Calculated properties

Zr2GeC MAX phase (P6_3/mmc), +0.75% biaxial strain in the (0001) plane | DFT (PBEsol) | D(E) averaged from about 0.2 eV below to about 0.2 eV above E_F: 0.360 states/eV per atom | strain energy: 1.591 meV/atom | mean in-plane normal stress in the tension-positive convention: 2.021 GPa
NiCs2Br5 (P4/mmm) | r2SCAN meta-GGA | heat of formation: -1.40 eV/atom
Cu2InBSe4 (Ama2) | r2SCAN meta-GGA | E − E(I-4 ordering): 39.25 meV/atom
TaCa2ScO6 (Fm-3m) | r2SCAN meta-GGA | heat of formation: -3.39 eV/atom
Os3Ge (Pm-3m), on the lattice of Fe3Ge | MVS | D(E) averaged from about 0.2 eV below to about 0.2 eV above E_F: 1.252 states/eV per atom | mean magnitude of the group velocity on the Fermi surface: 3.733 10⁵ m/s
Pt3W2 (I4/mmm), on the lattice of V2Pt3 | optB88-vdW | D(E) averaged from about 0.2 eV below to about 0.2 eV above E_F: 0.823 states/eV per atom
LaSrN (P4/nmm) | optB88-vdW (remark: without LO-TO splitting) | maximum zone-center phonon frequency (no LO-TO splitting): 400 1/cm
γ-MnS (P63mc) | mBEEF (remark: not the ground state) | largest single-site spin moment (m_max): 4.520 Bohr magnetons [lab value: ordered moment = 5 μB (wurtzite, for Mn)]
ScCsS2 (P6_3/mmc), at 1 GPa | HSE06 hybrid DFT | calculated band gap: 2.65 eV
Zr4Ti4Ag3Au (I4mm) | HSE06 hybrid DFT | D(E) averaged from about 0.4 eV below to about 0.4 eV above E_F: 0.530 states/eV per atom
C16H11N3 (P-1), at 2 GPa | M08-SO | calculated band gap: 4.59 eV
NiY5Te4 (I4/m) | MACE-MPA-0 (machine-learned potential) | wavenumber of the lowest-lying optical phonon at the Brillouin zone centre (negative if imaginary): 54.13 1/cm